First-principles data

At the ωB97M-V/SMD//B3LYP-D4 level, the first transition state in the aqueous cleavage of the Ti-N bond of Ti(NH2)3-NHTi(NH2)3 (a cluster model of a nitrogen-rich nitride of Ti) by F⁻ (3 further explicit waters, etchant at 1 mol/L, a path on which the metal first binds the new group; at this point: Ti-F forms) shows a Ti-N Wiberg bond order (bond to the leaving group) of 0.50, an intrinsic atomic orbital charge on the central Ti of 1.29 e, an intrinsic atomic orbital charge on the leaving N of -0.95 e and a Ti-F Wiberg bond order (forming bond) of 0.04.